DFT results

compound	space group	case	method	result
rhombohedral Li3H2	R-3m	-	r2SCAN+rVV10, for the best-conducting or the mean polarisation	photon energy for an interband contribution of 1 to the imaginary permittivity (light polarized along the best-conducting direction or polarization-averaged) 2.72 eV; lowest plasmon energy (best-conducting or mean polarization) 2.09 eV
tetragonal SmAu2Si2	I4/mmm	-	r2SCAN, for the best-conducting or the mean polarisation	photon energy for an interband contribution of 1 to the imaginary permittivity (light polarized along the best-conducting direction or polarization-averaged) 0.31 eV
cubic HfPdCuIn	F-43m	wavelength: 555, thickness: 200	PBEsol, for the best-conducting or the mean polarisation	photon energy for an interband contribution of 1 to the imaginary permittivity (light polarized along the best-conducting direction or polarization-averaged) 0.32 eV
cubic Cu2HfIn	Fm-3m	-	r2SCAN, for the best-conducting or the mean polarisation	photon energy for an interband contribution of 1 to the imaginary permittivity (light polarized along the best-conducting direction or polarization-averaged) 0.43 eV